1. wurtzite gallium(III) nitride (P6$_{3}$mc), defect pair of N-site O and Ga-site Li, charge +1, spin 1, about C1 symmetry, nucleus: Ga with 4 N at 1.92 to 1.95 Å, 1.95 Å from the atom with the most spin: HSE06 (remark: the isotropic part lacks core polarization) principal value of A(⁶⁹Ga) closest to zero -50.6 MHz, intermediate-magnitude principal value of the ⁶⁹Ga hyperfine tensor -52.5 MHz, ⁶⁹Ga A-tensor eigenvalue of largest magnitude -52.9 MHz